Calculated properties

r²SCAN+rVV10 gives LiBaBi (P-6m2) a volume of 33 Å³/atom.